Calculated properties

r2SCAN-D4//ωB97X-D3(BJ) gives the gas-phase dissociative ionization e⁻ + Mo(CO)4(OH2) → Mo(CO)3(OH2) + CO⁺ + 2 e⁻ (remark: not checked against measurements) a thermochemical threshold energy at 0 K of 15.54 eV.